formula, system, theory, remark, result
SiH2I2* → SiHI2* + H* on Ni/Si-terminated NiSi(111) with 8.6 preadsorbed CO per nm², simulation cell of 1.16 nm² in the surface plane, harmonic transition-state theory on rev-vdW-DF2, "this method missed its lab check on clean surfaces' barriers; the surface itself rearranges; it may split as it lands; the layer rearranges into a higher form than its reference, and a lower one may exist; the barrier may be too low, as DFT didn't follow the whole path", log10 of the forward rate coefficient in s⁻¹ at 200 °C -7.2; log10 of the forward rate coefficient in s⁻¹ at 300 °C -3.7; log10 of the forward rate coefficient in s⁻¹ at 400 °C -1.3
CO loss from RhCl(CO)2* to give RhCl(CO)* and CO* on Rh(211) with a pre-existing adlayer of 7.5 CO per nm², simulation cell of 1.07 nm² in the surface plane, harmonic transition-state theory on r²SCAN+rVV10//rev-vdW-DF2, "the same calculation in rev-vdW-DF2 missed its lab check on clean surfaces' barriers; the saddle has no imaginary mode on a rigid slab; the saddle is mainly another motion than the bond's breaking; the slab's lower magnetic state isn't used; may be too fast, as any rise to the separated fragments isn't counted", log10 of the forward rate coefficient in s⁻¹ at 200 °C 11.6; log10 of the forward rate coefficient in s⁻¹ at 300 °C 11.7; log10 of the forward rate coefficient in s⁻¹ at 400 °C 11.8
surface reaction SiH2Cl2_ad → SiH2Cl_ad + Cl_ad on Si-terminated Mo3Si(110) in the presence of 7.4 coadsorbed Br per nm², simulation cell of 1.35 nm² in the surface plane, harmonic transition-state theory on optB88-vdW//rev-vdW-DF2, the same calculation in rev-vdW-DF2 missed its lab check on clean surfaces' barriers, "log10 of the forward rate coefficient in s⁻¹ at 200 °C -15.8; log10 of the forward rate coefficient in s⁻¹ at 300 °C -11.1; log10 of the forward rate coefficient in s⁻¹ at 400 °C -7.8; lg(k_rev/s⁻¹) at 300 °C, site-normalised, unit coverages 3.8; log10 of the reactive sticking probability at 300 °C, assuming no blocking by the layer -23.8"
reaction Ru(Me-amd)2(CO)2* + O* → Ru(Me-amd)2(CO)* + CO2* on Ru(0001) precovered with 7.5 O per nm², "1.59 nm² cell, Me-amd: N,N'-dimethylacetamidinate", harmonic transition-state theory on r²SCAN+rVV10//rev-vdW-DF2, "the same calculation in rev-vdW-DF2 missed its lab check on clean surfaces' barriers; the barrier may be far too high, as the path may not begin at the reactant's lowest pose; the barrier may be too low, as DFT didn't follow the whole path; DFT didn't follow the whole path; may be too fast, as any rise to the separated fragments isn't counted", "log10 k_fwd (s⁻¹ per site, unit coverages) at 200 °C -6.8; log10 k_fwd (s⁻¹ per site, unit coverages) at 300 °C -3.3; log10 k_fwd (s⁻¹ per site, unit coverages) at 400 °C -0.8"
reaction MoCp2Cl2* → MoCp2Cl* + Cl* on Mo(110) precovered with 14.3 Zn per nm², simulation cell of 1.75 nm² in the surface plane, harmonic transition-state theory on RPBE//rev-vdW-DF2, "may be too fast, as any rise to the separated fragments isn't counted", log10 of the forward rate coefficient in s⁻¹ at 200 °C 12.8; log10 of the forward rate coefficient in s⁻¹ at 300 °C 12.8; log10 of the forward rate coefficient in s⁻¹ at 400 °C 12.9; common logarithm of the reaction probability per molecule striking the surface from the gas at 300 °C -4.5
Co(CH2CHCH2)(CO)(ads) → Co(CH2CHCH2)(ads) + CO(ads) on mixed-terminated (Co/Si) CoSi2(110), -, harmonic transition-state theory on optB88-vdW//rev-vdW-DF2, the same calculation in rev-vdW-DF2 missed its lab check on barriers, "log10 of the forward rate coefficient in s⁻¹ at 200 °C 10.6; log10 of the forward rate coefficient in s⁻¹ at 300 °C 11.0; log10 of the forward rate coefficient in s⁻¹ at 400 °C 11.3; lg(k_rev/s⁻¹) at 300 °C, site-normalised, unit coverages 1.6"
reaction IrO(EtCp)* → IrO* + (EtCp)* on Ir(211), -, harmonic transition-state theory on rev-vdW-DF2, "this method missed its lab check on barriers; an adsorbate's ring lies on the surface, and has nearly left its metal; no saddle, as the path falls straight to the products", log10 of the forward rate coefficient in s⁻¹ at 200 °C 12.2; log10 of the forward rate coefficient in s⁻¹ at 300 °C 12.3; log10 of the forward rate coefficient in s⁻¹ at 400 °C 12.3
the reaction Al(CH3CH(CH2)CH3)(acac)* → Al(CH3CH(CH2)CH3)* + acac* on Al/Ru-terminated RuAl(110), acac: acetylacetonate, harmonic transition-state theory on rev-vdW-DF2, this method missed its lab check on barriers; DFT didn't follow the whole path, "log10 of the forward rate coefficient in s⁻¹ at 200 °C 4.6; log10 of the forward rate coefficient in s⁻¹ at 300 °C 6.3; log10 of the forward rate coefficient in s⁻¹ at 400 °C 7.5; lg(k_rev/s⁻¹) at 300 °C, site-normalised, unit coverages 10.8"
dissociation of adsorbed NiCl2 into adsorbed NiCl and Cl on Al/Ni-terminated NiAl(110) with 12.8 preadsorbed Al atoms per nm², simulation cell of 0.94 nm² in the surface plane, harmonic transition-state theory on rev-vdW-DF2, this method missed its lab check on clean surfaces' barriers; it may split as it lands, log10 of the forward rate coefficient in s⁻¹ at 200 °C 6.2; log10 of the forward rate coefficient in s⁻¹ at 300 °C 7.3; log10 of the forward rate coefficient in s⁻¹ at 400 °C 8.1
SiH3Cl* → SiH3* + Cl* on Ru/Si-terminated RuSi(110) (CsCl-type) with 7.2 Cl per nm² already adsorbed, simulation cell of 0.97 nm² in the surface plane, harmonic transition-state theory on rev-vdW-DF2, "this method missed its lab check on clean surfaces' barriers; the layer rearranges into a higher form than its reference, and a lower one may exist; the saddle has no imaginary mode on a rigid slab; the surface itself rearranges", log10 of the forward rate coefficient in s⁻¹ at 200 °C 2.7; log10 of the forward rate coefficient in s⁻¹ at 300 °C 4.4; log10 of the forward rate coefficient in s⁻¹ at 400 °C 5.6
the reaction Hf(NH3)I3* → Hf(NH2)I3* + H* on Hf/N-terminated HfN(100), -, harmonic transition-state theory on rev-vdW-DF2, "this method missed its lab check on barriers; the barrier may be too low, as DFT didn't follow the whole path", "log10 of the forward rate coefficient in s⁻¹ at 200 °C 10.0; log10 of the forward rate coefficient in s⁻¹ at 300 °C 10.4; log10 of the forward rate coefficient in s⁻¹ at 400 °C 10.7; lg(k_rev/s⁻¹) at 300 °C, site-normalised, unit coverages -5.1"
the reaction Al(C2H5)2(dmap)* → Al(C2H5)2* + dmap* on Al-terminated θ-CuAl2(001), dmap: 1-dimethylamino-2-propoxide, harmonic transition-state theory on r²SCAN+rVV10//rev-vdW-DF2, "the same calculation in rev-vdW-DF2 missed its lab check on barriers; no saddle, and the path may rise further", "log10 of the forward rate coefficient in s⁻¹ at 200 °C 5.2; log10 of the forward rate coefficient in s⁻¹ at 300 °C 6.7; log10 of the forward rate coefficient in s⁻¹ at 400 °C 7.8; lg(k_rev/s⁻¹) at 300 °C, site-normalised, unit coverages 6.3; common logarithm of the reaction probability per molecule striking the surface from the gas at 300 °C 0.0"